DFT results

Compound, Case, Theory, Remark, Result
surface step from the adsorbed cyclopentadienyl ring to the CHCHCHCHCH adsorbate on molybdenum (110), -, optB88-vdW//rev-vdW-DF2, the same calculation in rev-vdW-DF2 missed its lab check, "forward barrier Ea,fwd, referenced to the adsorbed reactant 0.66 eV"
dissociation of AlH(N(CH₃)₂)* into Al(N(CH₃)₂)* and H* on Al/Ni-terminated NiAl(110), -, optB88-vdW//rev-vdW-DF2, the same calculation in rev-vdW-DF2 missed its lab check, "forward barrier Ea,fwd, referenced to the adsorbed reactant 0.41 eV"
*CH₃CH(CH₃)NC(CH₃)(O)NCH(CH₃)CH₃ → *CH₃CH(CH₃)NC(CH₃)(O)NC(CH₃)CH₃ + *H over Co(0001), -, rev-vdW-DF2, this method missed its lab check, "forward barrier Ea,fwd, referenced to the adsorbed reactant 0.46 eV"
reaction Al(Cp)* → Al* + (Cp)* on Al-terminated γ-TiAl(110), -, optB88-vdW//rev-vdW-DF2, the same calculation in rev-vdW-DF2 missed its lab check, "forward barrier Ea,fwd, referenced to the adsorbed reactant 0.98 eV; transition-state energy relative to the gas-phase reactant -0.98 eV"
SiCl₄* dissociation to SiCl₃* + Cl* on the NiSi(111) surface exposing both Ni and Si, -, RPBE//rev-vdW-DF2, "the reactant is unbound in this method, so this means little", "forward barrier Ea,fwd, referenced to the adsorbed reactant 0.81 eV"
*CH₃C(O)N → *CH₃CN + *O over Cu(111), -, rev-vdW-DF2, this method missed its lab check, "forward barrier Ea,fwd, referenced to the adsorbed reactant 1.12 eV"
dissociation of adsorbed CH₃NH₂ into adsorbed CH₃ and NH₂ on the Si-terminated TaSi₂(10-12) surface, -, optB88-vdW//rev-vdW-DF2, the same calculation in rev-vdW-DF2 missed its lab check, "forward barrier Ea,fwd, referenced to the adsorbed reactant 1.66 eV; transition-state energy relative to the gas-phase reactant 0.62 eV"
*CH₂CH(CH)O → *CH₂CH(C)O + *H over Rh(211), -, optB88-vdW//rev-vdW-DF2, the same calculation in rev-vdW-DF2 missed its lab check, "forward barrier Ea,fwd, referenced to the adsorbed reactant 0.58 eV"
CNH* → NH* + C* on Al/Ir-terminated IrAl(110), -, optB88-vdW//rev-vdW-DF2, the same calculation in rev-vdW-DF2 missed its lab check, "forward barrier Ea,fwd, referenced to the adsorbed reactant 2.02 eV"
*CH₄ → *CH₃ + *H over W(110), -, RPBE//rev-vdW-DF2, -, "forward barrier Ea,fwd, referenced to the adsorbed reactant 0.98 eV; transition-state energy relative to the gas-phase reactant 1.05 eV"
C₂H₄* → CH₂CH* + H* on Ru(0001) precovered with 9.8 CH/nm², surface cell area 1.02 nm², RPBE//rev-vdW-DF2, -, "forward barrier Ea,fwd, referenced to the adsorbed reactant 0.60 eV; activation energy of the reverse reaction from the separately adsorbed products 0.88 eV; ETS(covered) − ETS(clean), both relative to the gas phase 0.85 eV"
CHC* dissociation into CH* and C* on the Al-terminated Al₃Ti(110) surface, -, r2SCAN+rVV10//rev-vdW-DF2, the same calculation in rev-vdW-DF2 missed its lab check; the saddle has no imaginary mode on a rigid slab, "forward barrier Ea,fwd, referenced to the adsorbed reactant 0.93 eV"
dissociation of adsorbed Mo(PF₃)₆ into adsorbed Mo(PF₃)₅ and PF₃ on the Si-terminated Mo₃Si(110) surface, -, RPBE//rev-vdW-DF2, "the reactant is unbound in this method, so this means little", "forward barrier Ea,fwd, referenced to the adsorbed reactant 1.54 eV"
elementary step Rh(C₂H₄)₂* → Rh(C₂H₄)* + C₂H₄* on RhAl(110) with mixed Al/Rh termination, -, optB88-vdW//rev-vdW-DF2, the same calculation in rev-vdW-DF2 missed its lab check, "forward barrier Ea,fwd, referenced to the adsorbed reactant 1.02 eV"
*AlF₃ → *AlF₂ + *F on Al₃Ta(110) (Al-terminated), -, RPBE//rev-vdW-DF2, the top lies below the separated reactants or products, "forward barrier Ea,fwd, referenced to the adsorbed reactant 0.73 eV; transition-state energy relative to the gas-phase reactant -1.08 eV"
the reaction CHNH2* → CNH2* + H* on Si/Ti-terminated C54-TiSi2(131) (axes a < b < c), -, optB88-vdW//rev-vdW-DF2, the same calculation in rev-vdW-DF2 missed its lab check, "forward barrier Ea,fwd, referenced to the adsorbed reactant 0.78 eV"
*SiFI₂ → *SiI₂ + *F on NbSi₂(10-12) (Si-terminated), -, RPBE//rev-vdW-DF2, -, "forward barrier Ea,fwd, referenced to the adsorbed reactant 0.58 eV"
reaction SiHCH₃* → CH₃* + SiH* on Ru/Si-terminated CsCl-type RuSi(110), -, r2SCAN+rVV10//rev-vdW-DF2, the same calculation in rev-vdW-DF2 missed its lab check, "forward barrier Ea,fwd, referenced to the adsorbed reactant 1.26 eV"
reaction SiCl4* → SiCl3* + Cl* on Si-terminated tetragonal MoSi2(112) precovered with 3.2 CH per nm², surface cell area 1.24 nm², r2SCAN+rVV10//rev-vdW-DF2, the same calculation in rev-vdW-DF2 missed its lab check on clean surfaces' barriers; the saddle is mainly another motion than the bond's breaking, "forward barrier Ea,fwd, referenced to the adsorbed reactant 0.49 eV; activation energy of the reverse reaction from the separately adsorbed products 2.39 eV; transition-state energy relative to the gas-phase reactant 0.00 eV; ETS(covered) − ETS(clean), both relative to the gas phase -0.53 eV"
C–H bond scission in C5H6* to give C5H5* and H* on Ir(111), -, RPBE//rev-vdW-DF2, -, "forward barrier Ea,fwd, referenced to the adsorbed reactant 0.67 eV; transition-state energy relative to the gas-phase reactant -0.32 eV"
formation of cyclo[CH₂CH₂CH₂CHCH]* and H* from cyclo[CH₂CH₂CH₂CH₂CH]* on the Si termination of PtSi(011) (lattice constants b < a < c), -, r2SCAN+rVV10//rev-vdW-DF2, the same calculation in rev-vdW-DF2 missed its lab check, "forward barrier Ea,fwd, referenced to the adsorbed reactant 1.23 eV"
reaction Al(CH3CH(CH2)CH3)2(Cp)* → Al(CH3CH(CH2)CH3)(Cp)* + CH3CH(CH2)CH3* on Al-terminated θ-CuAl2(001), -, RPBE//rev-vdW-DF2, "the reactant is unbound in this method, so this means little", "forward barrier Ea,fwd, referenced to the adsorbed reactant 0.22 eV"
dissociation of adsorbed SiF₃I into SiF₃* and I* on Si-terminated t-WSi₂(112) (tetragonal), -, optB88-vdW//rev-vdW-DF2, the same calculation in rev-vdW-DF2 missed its lab check, "forward barrier Ea,fwd, referenced to the adsorbed reactant 0.27 eV; transition-state energy relative to the gas-phase reactant -0.19 eV"
CCHCCHC* dissociation into CCHC* + CHC* on the silicon-terminated (210) surface of TiSi (b < c < a setting), -, optB88-vdW//rev-vdW-DF2, "the same calculation in rev-vdW-DF2 missed its lab check; the barrier may be too low, as DFT didn't follow the whole path", "forward barrier Ea,fwd, referenced to the adsorbed reactant 1.28 eV"
elementary step CH₃C(C)NCCH* → CH₃C(C)NC* + CH* on CoSi(100) with mixed Co/Si termination, -, rev-vdW-DF2, this method missed its lab check, "forward barrier Ea,fwd, referenced to the adsorbed reactant 1.30 eV"
the reaction Al(EtCp)I2* → AlI2* + (EtCp)* on Al/Co-terminated CoAl(110), -, optB88-vdW//rev-vdW-DF2, "the same calculation in rev-vdW-DF2 missed its lab check; a bond is so stretched that an adsorbate may be little more than its pieces; the program warned about an electronic state; the barrier may be far too high, as the path may not begin at the reactant's lowest pose", "forward barrier Ea,fwd, referenced to the adsorbed reactant 1.38 eV"
*CH₃CH(CH₃)NCHCNC(CH₃)CH₃ → *CH₃CH(CH₃)NCHCNC(CH₂)CH₃ + *H over Ni(111), -, r2SCAN+rVV10//rev-vdW-DF2, the same calculation in rev-vdW-DF2 missed its lab check, "forward barrier Ea,fwd, referenced to the adsorbed reactant 0.81 eV"
Cl loss from adsorbed MoONCl₃ to give MoONCl₂* and Cl* on β-Mo₂N(001) with Mo/N termination, -, RPBE//rev-vdW-DF2, -, "forward barrier Ea,fwd, referenced to the adsorbed reactant 0.33 eV"
reaction SiCl2N(CH3)2* → SiClN(CH3)2* + Cl* on Si-terminated ZrSi2(021) (axes c < a < b), -, optB88-vdW//rev-vdW-DF2, "the same calculation in rev-vdW-DF2 missed its lab check; the barrier may be too low, as DFT didn't follow the whole path", "forward barrier Ea,fwd, referenced to the adsorbed reactant 0.36 eV"
elementary step C2* → 2C* on TiN(100) terminated by both N and Ti, -, rev-vdW-DF2, this method missed its lab check, "forward barrier Ea,fwd, referenced to the adsorbed reactant 1.50 eV"
the reaction HfN* → Hf* + N* on Hf/N-terminated HfN(100), -, r2SCAN+rVV10//rev-vdW-DF2, the same calculation in rev-vdW-DF2 missed its lab check; the program warned about an electronic state, "forward barrier Ea,fwd, referenced to the adsorbed reactant 3.11 eV"
the reaction Al(CH3CH(CH2)CH3)2(Me-amd)* → Al(CH3CH(CH2)CH3)(Me-amd)* + CH3CH(CH2)CH3* on Al-terminated RuAl(100), "Me-amd: N,N'-dimethylacetamidinate", RPBE//rev-vdW-DF2, "the reactant is unbound in this method, so this means little", "forward barrier Ea,fwd, referenced to the adsorbed reactant 0.44 eV"